{"compound": "Na4NpO5", "space_group": "I4/m", "method": "GGA-PBEsol", "K0 [GPa]": 50}